Calculated properties

Task: estimate the r2SCAN meta-GGA result for Ca on Ni's site in NiAl (space group Pm-3m).
Answer: Ca Bader charge 1.01 e, μ(Ca) 0 μ_B, Ω_rel 18.1 Å3, shortest Ca-Al interatomic distance 2.69 angstrom and shortest Ca-Ni interatomic distance 2.86 angstrom